scission of surface-bound Ti(CH2)Cl3 into surface-bound TiCl3 and CH2 on the N/Ti termination of TiN(100) / optB88-vdW//rev-vdW-DF2 (remark: the same calculation in rev-vdW-DF2 missed its lab check; an earlier saddle may be higher) / activation energy (E_a) relative to the adsorbed reactant state: 2.04 eV